{"compound": "β-molybdic anhydride", "method": "DFT-r2SCAN", "average longitudinal optical (LO) phonon energy [meV]": 75}
{"compound": "CuSm3SiS7", "space_group": "P63", "method": "DFT-r2SCAN", "average longitudinal optical (LO) phonon energy [meV]": 31}